Q: What does rVV10 give for τ-Ti2Co21B6?
A: The density of states within about 0.4 eV of the Fermi energy is 1.068 states/eV per atom, the spin polarization near the Fermi level is -41.53 % and the maximum local spin moment is 1.563 μ_B.

Task: estimate the vdW-DF2 result for Nb3 Se7 Te1 W1 (space group P3m1) (biaxially strained by -0.75% in the (0001) plane) (remark: doubtful).
Answer: density of states within about 0.4 eV of the Fermi energy 0.599 states/eV per atom

Task: estimate the PBE result for B2 MnZn (space group Pm-3m).
Answer: density of states within about 0.4 eV of the Fermi energy 0.608 states/eV per atom and maximum local spin moment 3.371 μ_B
In the lab, Mn0.50Zn0.50 (alloy, β1, CsCl type, Pm-3m) shows an ordered moment of 3.4 μB (for Mn, canted, total Mn moment, neutron diffraction).

Q: What does r²SCAN+SOC give for Sn7Ge3Si6 (space group Pm) (+3% biaxial strain in the (010) plane)?
A: The density of states within about 0.4 eV of the Fermi energy is 0.162 states/eV per atom.